Computed values

* Gd-substituted polar orthorhombic HfO₂ with Gd on 6.25% of cation sites and 1.56% of the O sites vacant to compensate it, (111) film, equibiaxial strain +1%, one SQS realization, cell contents Hf₃₀Gd₂O₆₃: r²SCAN+rVV10 mean bond length of Gd 2.299 Å